Calculated properties

- amorphous InGaZnO4 (cooled at 3 K/ps), Zn atom (bonded to 5 O at 1.89 to 2.33 Å), defect-free, quenched sample 1: r2SCAN (remark: such values missed their lab check; a learned potential made the glass; the sign means little, as η is near 1) C_Q(⁶⁷Zn) -27.6 MHz, η (EFG) 0.94
- amorphous indium zinc oxide with an atomic In:Zn ratio of 2:1, Zn atom (bonded to 4 O at 1.93 to 2.09 Å), pristine structure from quench run 1: r2SCAN (remark: such values missed their lab check; a learned potential made the glass) C_Q(⁶⁷Zn) -21.4 MHz, η (EFG) 0.56
- amorphous In-Ga-Zn-O (In:Ga:Zn = 1:1:4), Zn atom (bonded to 4 O; 1.89 Å from the defect) at an O vacancy holding one H (charge -1; as H on metal; the missing O was bonded to 4 Zn; nearest metals Zn at 1.9 Å, Zn at 2.1 Å, Zn at 2.1 Å, Zn at 2.8 Å and Zn at 3.0 Å): LAK on r2SCAN geometries (remark: such values missed their lab check; a learned potential made the glass; it may ionize in a larger cell; metals trap two of the electrons, and in HSE06 such forms are almost never as stable as charge +1) C_Q(⁶⁷Zn) 36.8 MHz
- amorphous indium zinc oxide with an atomic In:Zn ratio of 1:3, Zn atom (bonded to 5 O; 2.89 Å from the defect) at interstitial H (charge -1; as a hydroxyl; nearest metals Zn at 2.3 Å, Zn at 2.4 Å, Zn at 2.5 Å, Zn at 2.7 Å and Zn at 2.9 Å): HSE06 on r2SCAN geometries (remark: such values missed their lab check; a learned potential made the glass; it may ionize in a larger cell; metals trap two of the electrons, and in HSE06 such forms are almost never as stable as charge +1; includes a lasting rearrangement of the glass) C_Q(⁶⁷Zn) 24.6 MHz
- amorphous indium zinc oxide with an atomic In:Zn ratio of 1:1, Zn atom (bonded to 4 O; 2.51 Å from the defect) at interstitial H (charge +1; as a hydroxyl; nearest metals In at 2.3 Å, Zn at 2.5 Å, In at 2.6 Å, In at 2.6 Å and In at 2.9 Å): r2SCAN (remark: such values missed their lab check; a learned potential made the glass) C_Q(⁶⁷Zn) -19.9 MHz, η (EFG) 0.61
- amorphous In-Ga-Zn oxide (In:Ga:Zn = 4:2:3), Zn atom (bonded to 4 O at 1.92 to 2.04 Å), defect-free, quenched sample 1: LAK on r2SCAN geometries (remark: such values missed their lab check; a learned potential made the glass) C_Q(⁶⁷Zn) 17.2 MHz
- amorphous In-Ga-Zn-O (In:Ga:Zn = 2:1:1), Zn atom (bonded to 4 O at 1.88 to 2.02 Å), pristine structure from quench run 5: r2SCAN with semicore states (remark: such values missed their lab check; a learned potential made the glass) C_Q(⁶⁷Zn) 16.8 MHz
- amorphous In-Ga-Zn-O (In:Ga:Zn = 5:1:6), Zn atom (bonded to 5 O; 3.18 Å from the defect) at interstitial H (charge -1; as H on metal; nearest metals In at 1.9 Å, Zn at 1.9 Å, Zn at 2.4 Å, In at 2.5 Å and Ga at 3.2 Å): HSE06 on r2SCAN geometries (remark: such values missed their lab check; a learned potential made the glass; usually not the lowest form at this charge) C_Q(⁶⁷Zn) -19.8 MHz
- amorphous In-Ga-Zn-O (In:Ga:Zn = 1:1:2), Zn atom (bonded to 4 O; 2.30 Å from the defect) at interstitial H (charge +1; as a hydroxyl; nearest metals Zn at 2.3 Å, Zn at 2.5 Å, Ga at 2.5 Å, In at 2.9 Å and Ga at 3.0 Å): r2SCAN (remark: such values missed their lab check; a learned potential made the glass; the sign means little, as η is near 1) C_Q(⁶⁷Zn) 12.5 MHz, η (EFG) 0.90
- amorphous indium zinc oxide with an atomic In:Zn ratio of 1:5, Zn atom (bonded to 4 O at 1.84 to 2.11 Å), pristine structure from quench run 2: LAK on r2SCAN geometries (remark: such values missed their lab check; a learned potential made the glass; the sign means little, as η is near 1) C_Q(⁶⁷Zn) -31.5 MHz
- amorphous In-Ga-Zn-O (In:Ga:Zn = 2:2:1), Zn atom (bonded to 4 O at 1.90 to 2.05 Å), pristine structure from quench run 8: r2SCAN with semicore states (remark: such values missed their lab check; a learned potential made the glass) C_Q(⁶⁷Zn) 26.0 MHz
- amorphous gallium zinc oxide with an atomic Ga:Zn ratio of 1:5, Zn atom (with a share of the trapped electrons; neighbours O at 1.93 and 1.98 Å; nearest metal Zn at 2.53 Å; 1.45 Å from the defect) at an O vacancy (charge 0; the missing O was bonded to 4 Zn; nearest metals Zn at 1.5 Å, Zn at 1.7 Å, Zn at 2.0 Å, Zn at 2.1 Å and Zn at 2.8 Å): r2SCAN (remark: such values missed their lab check; a learned potential made the glass) C_Q(⁶⁷Zn) 35.4 MHz, η (EFG) 0.27
- amorphous In-Ga-Zn-O (In:Ga:Zn = 1:3:6), Zn atom (bonded to 4 O at 1.92 to 1.99 Å), pristine structure from quench run 1: LAK on r2SCAN geometries (remark: such values missed their lab check; a learned potential made the glass) C_Q(⁶⁷Zn) 25.5 MHz
- amorphous In-Ga-Zn-O (In:Ga:Zn = 3:1:2), Zn atom (bonded to 4 O at 1.94 to 2.06 Å), pristine structure from quench run 7: LAK on r2SCAN geometries (remark: such values missed their lab check; a learned potential made the glass) C_Q(⁶⁷Zn) 14.7 MHz
- amorphous In-Ga-Zn oxide (In:Ga:Zn = 2:1:2), Zn atom (bonded to 6 O; 2.67 Å from the defect) at an O vacancy holding two H (charge +2; as one H on metal and a hydroxyl; the missing O was bonded to 3 In and 1 Ga; nearest metals Ga at 1.8 Å, In at 2.3 Å, In at 2.5 Å, In at 2.5 Å and Ga at 3.6 Å): HSE06 on r2SCAN geometries (remark: such values missed their lab check; a learned potential made the glass) C_Q(⁶⁷Zn) 15.7 MHz
- amorphous gallium zinc oxide with an atomic Ga:Zn ratio of 1:2, Zn atom (bonded to 4 O; 3.27 Å from the defect) at interstitial H (charge +1; as a hydroxyl; nearest metals Zn at 2.5 Å, Zn at 2.5 Å, Zn at 2.7 Å, Zn at 2.9 Å and Zn at 3.2 Å): r2SCAN (remark: such values missed their lab check; a learned potential made the glass; includes a lasting rearrangement of the glass) C_Q(⁶⁷Zn) -32.4 MHz, η (EFG) 0.62